| crystal | space group | system | functional | net spin moment [μB per atom] | observed |
|---|---|---|---|---|---|
| LaMn2Si2 | I4/mmm | -1.5% biaxial strain in the (001) plane | GGA-PBEsol | 0.65 | unstrained LaMn2Si2 (ThCr2Si2 type, I4/mmm): saturation moment per atom = 0.616 μB (powder, 4.2 K, at 20 kOe, Faraday method) |
| Mn2FeCo | P4/mmm | +1% uniaxial strain along [001] | SCAN | 1.80 | - |
| Mn-Mo compound MnMo3 | R-3m, no. 166 | - | GGA-PBE | 0.00 | - |
| Cu2MnZrF8 (copper manganese zirconium fluoride) | I-4, no. 82 | - | r²SCAN | 0.42 | - |